Calculated properties

Compound  Symmetry  System  Theory  Result
tetragonal Sr2IrPt3As4  P-4m2, no. 115  -  r2SCAN meta-GGA  nearest neighbours (Pt–As) 2.51 Å; nearest neighbours (Ir–As) 2.56 Å; nearest neighbours (Sr–As) 3.31 Å
monoclinic Sc2HfTiN4  P2/m, no. 10  -  r2SCAN meta-GGA  bulk modulus 246 GPa
CrB-type ThCo  -  -  r2SCAN meta-GGA  electrons per atom (filled shells, Th 6d) 3.0; band centre from the Fermi level (filled shells, Th 6d) -2.32 eV; electrons per atom (filled shells, Th 5f) 0.6; band centre from the Fermi level (filled shells, Th 5f) -1.53 eV; electrons per atom (filled shells, Co 3d) 7.9; band centre from the Fermi level (filled shells, Co 3d) -1.71 eV
monoclinic C12H10CoN6O6  P21/c, no. 14  -  r²SCAN+rVV10  other spins edge below the valence band top 0.40 eV; other spins edge above the conduction band bottom 0.40 eV
tetragonal BaZr2As2O  P4/mmm, no. 123  -  r2SCAN meta-GGA  absorption of a small sphere in water (400 to 700 nm) 11 μm²/μm³; absorption of a small sphere in water (700 to 1350 nm) 8.8 μm²/μm³
tetragonal U2Co2Al  P4/mbm, no. 127  -  r2SCAN meta-GGA  interband ε2 (0.5 eV) 111; interband ε2 (0.75 eV) 65; interband ε2 (1 eV) 54; interband ε2 (1.25 eV) 39; interband ε2 (1.5 eV) 39; interband ε2 (2 eV) 33
monoclinic Sr2I3Cl  C2/m, no. 12  -  r²SCAN+rVV10  electron density of states mass 1.3 m_e; effective density of conduction states at 300 K 3.7e+19 per cm³; distance to the next conduction band 0.51 eV; hole mass 2.2 m_e; hole density of states mass 2.5 m_e; effective density of valence states at 300 K 1e+20 per cm³
cubic EuCu3Fe4O12  Im-3, no. 204  -  r²SCAN+U  distance to the next valence band of its spin 0.00 eV
orthorhombic CuAgAu2  Pmm2, no. 25  -  r2SCAN meta-GGA  states at Fermi level with spin-orbit coupling 0.26 per eV per atom
cubic AuSb  Fm-3m, no. 225  -  r2SCAN meta-GGA  mean Bader basin volume (Au) 23.8 Å³; mean Bader basin volume (Sb) 22.5 Å³
rhombohedral N  R-3c, no. 167  -  r²SCAN+rVV10  electrons per atom (filled shells, N 2p) 3.0; band centre from the valence band top (filled shells, N 2p) -1.58 eV
KH2SI  Pmma  -  r²SCAN+rVV10  field gradient Vzz (I) -1.82 ×10²¹ V/m²; field gradient's asymmetry (I) 0.41; quadrupole coupling size (I) 30.3 MHz; highest NQR line (I) 8.81 MHz
cubic Ti7WN8  Fm-3m, no. 225  -  r2SCAN meta-GGA  mean Bader basin volume (Ti) 7.7 Å³; mean Bader basin volume (W) 11.5 Å³; mean Bader basin volume (N) 10.9 Å³
Pd4CuIn  C2/m  -  r2SCAN meta-GGA  nearest neighbours (Pd–Cu) 2.71 Å; nearest neighbours (Pd–Pd) 2.73 Å; nearest neighbours (Pd–In) 2.75 Å
monoclinic Sc2TaC3  C2/m, no. 12  -  r2SCAN meta-GGA  states at the Fermi level per eV per atom of its element (Sc 3d) 0.27; states at the Fermi level per eV per atom of its element (Ta 5d) 0.16; states at the Fermi level per eV per atom of its element (C 2p) 0.54
tetragonal Na2SnF6  P42/mnm, no. 136  Sn-119 Mossbauer data  r2SCAN meta-GGA  isomer shift against CaSnO3 or SnO2 (Sn) -0.30 mm/s; quadrupole splitting (Sn) 0.30 mm/s; field gradient Vzz (Sn) 3.15 ×10²¹ V/m²; field gradient's asymmetry (Sn) 0.99